Calculated properties

V_Ge near the interface of SiO2 on strain-relaxed Si0.25Ge0.75(001) (distance into Si0.25Ge0.75 from interface 2: 6.1 Å, first coordination shell of 3 Ge and 1 Si) was studied in HISS (remark: one site in one model; one charge is only metastable; a nearby site is lower; a lower state of another sort isn't counted; the same calculation in HSE06 missed its lab check), where its Et − Ev (-2/-3), Si0.25Ge0.75 equals 1.15 eV.